Calculated properties

r2SCAN + SOC gives valence-band holes in ordered ZnGeAs1.5P0.5 (C2) (remark: The undoped crystal's own electrons and holes change the coefficient by 10 μV/K or more up to 10¹⁸ per cm³ at 900 K, and the second set's often at heavier doping and lower temperature too. Those values hang on the gap, and on giving electrons and holes the same relaxation time. r2SCAN usually makes a gap too narrow. HSE06 gives these bands a gap of 1.30 eV) a Seebeck coefficient at 300 K and a carrier concentration of 1e+18 cm⁻³ of 408 μV/K, a Seebeck coefficient at 300 K and a carrier concentration of 1e+19 cm⁻³ of 234 μV/K, a Seebeck coefficient at 300 K and a carrier concentration of 1e+20 cm⁻³ of 106 μV/K and a Seebeck coefficient at 300 K and a carrier concentration of 1e+21 cm⁻³ of 40 μV/K.